{"compound": "migration of Ru along a Σ3 [11̄0](112) symmetric tilt grain boundary in fcc-Cu", "method": "GGA-PBEsol", "remark": "the same calculation in r2SCAN missed its lab check", "migration barrier of the pair of substitutional Ru and a vacancy on Cu sites (along [1-10]) [eV]": 0.74, "migration barrier of the pair of substitutional Ru and a vacancy on Cu sites (along [11-1]) [eV]": 1.08, "migration barrier of the Ru interstitial or interstitialcy (along [11-1]) [eV]": 1.08}